Simulation summary

tetragonal strontium manganese arsenide SrMn₂As₂ (I4/mmm) was studied in r2SCAN, where its Mn 3d PDOS per atom integrated over occupied states equals 5.6, its manganese 3d band centre (filled states only, valence band top at zero) equals -3.18 eV, its As 4s PDOS per atom integrated over occupied states equals 1.7, its arsenic 4s band centre (filled states only, valence band top at zero) equals -11.10 eV, its As 4p PDOS per atom integrated over occupied states equals 4.5 and its arsenic 4p band centre (filled states only, valence band top at zero) equals -2.97 eV. Within r2SCAN, Y8Ga3Se4S (R-3m) is found to have an intensity reflection coefficient at 450 nm of 32 %, an intensity reflection coefficient at 550 nm of 35 %, an intensity reflection coefficient at 633 nm of 38 % and an intensity reflection coefficient at 650 nm of 39 %. CaYAsSe (R3m) was studied in r2SCAN+rVV10, where its Y 4d PDOS per atom integrated over occupied states equals 1.9, its As 4s PDOS per atom integrated over occupied states equals 1.6, its arsenic 4s band centre (filled states only, valence band top at zero) equals -9.64 eV, its As 4p PDOS per atom integrated over occupied states equals 4.4, its arsenic 4p band centre (filled states only, valence band top at zero) equals -1.42 eV and its Se 4p PDOS per atom integrated over occupied states equals 5.0. Within r2SCAN+U, trigonal rubidium sodium neptunium bromide RbNaNpBr₆ (P-31c) is found to have a magnetic moment on the neptunium atom of 2.99 Bohr magnetons.